First-principles data

Crystal & Symmetry & Functional & Result \\
\hline
Be2InN2Cl & P-6m2 & SevenNet-l3i5+D3(BJ) (machine-learned potential) & elastic tensor component C$_{44}$ 34.27 GPa; Hill-averaged Poisson ratio 0.326; polycrystalline longitudinal sound velocity 7.633 km/s; polycrystalline transverse sound velocity 3.876 km/s; Debye temperature from elastic wave velocities 583.8 K \\
MgIr$_{6}$Ga$_{6}$ & P6/mmm, #191 & MACE-MPA-0 (machine-learned potential) & elastic tensor component C$_{44}$ 7.94 GPa; Hill-averaged Poisson ratio 0.417 \\
ordered Cd$_{0.5}$Zn$_{0.5}$S & P3m1, #156 & Stillinger-Weber (force field) & elastic tensor component C$_{44}$ 31.82 GPa \\
Y$_{2}$Sc$_{2}$InN$_{5}$ & R3m, #160 & PET-OMat-S (machine-learned potential) & elastic tensor component C$_{44}$ 94.08 GPa; Hill-averaged Poisson ratio 0.238; polycrystalline longitudinal sound velocity 7.320 km/s; polycrystalline transverse sound velocity 4.292 km/s; Debye temperature from elastic wave velocities 601.2 K \\
Zr$_{2}$FeCu$_{3}$ & R$\bar{3}$m, #166 & PET-OMat-S (machine-learned potential) & elastic tensor component C$_{44}$ 56.08 GPa; Hill-averaged Poisson ratio 0.344; polycrystalline longitudinal sound velocity 4.739 km/s; polycrystalline transverse sound velocity 2.314 km/s; Debye temperature from elastic wave velocities 315.3 K \\
Sr$_{2}$ScNbO$_{6}$ & P4/mmm, #123 & PET-OMAD-S (machine-learned potential) & elastic tensor component C$_{44}$ 60.64 GPa \\
K$_{6}$BiAs & P4/mmm, #123 & MACE-MPA-0 (machine-learned potential) & elastic tensor component C$_{44}$ 10.70 GPa; Hill-averaged Poisson ratio 0.313; polycrystalline longitudinal sound velocity 2.671 km/s; polycrystalline transverse sound velocity 1.394 km/s; Debye temperature from elastic wave velocities 139.3 K \\
YAlO$_{3}$ & R32, #155 & MACE-MPA-0 (machine-learned potential) & elastic tensor component C$_{44}$ 68.88 GPa \\